Calculated properties

compound & space group & case & method & result \\
\hline
monoclinic HfTi2O6 & C2 & - & DFT (PBE) & average volume per atom 21.1 Å^3/atom \\
rhombohedral PbHgS2 & R-3m & at 6 GPa & PET-OMAD-S (machine-learned potential) & average volume per atom 21.0 Å^3/atom \\
GeSiO4 & C2221 & - & DFT (PBEsol) & average volume per atom 15.5 Å^3/atom \\
PtCoB2 & Pmn21 & - & MACE-MPA-0 (machine-learned potential) & average volume per atom 9.8 Å^3/atom \\
tetragonal SnSi4Ge5 & I-4 & - & PET-OMAD-S (machine-learned potential) & formation enthalpy 0.03 eV/atom \\
tetragonal MgGeO2 & P4/nmm & - & vdW-DF-cx & average volume per atom 13.2 Å^3/atom \\
Co3Cd4 & C2/m & - & DFT (PBE) & avg. 1NN shell distance (Co site) 2.707 Å \\
Li2PtSb & F-43m & - & DFT (PBE) & ρ 8.537 g cm⁻³; ⟨d_NN⟩ 2.754 Å; cell parameter a 6.361 Å; average of the 8 shortest interatomic distances from the Sb site 2.754 Å \\